First-principles data

We ran r2SCAN meta-GGA on Ge(TeO3)2 (P21/c) (at 300 K) and found that its 50% thermal conductivity accumulation frequency is 45 1/cm and its 90% thermal conductivity accumulation frequency is 103 1/cm.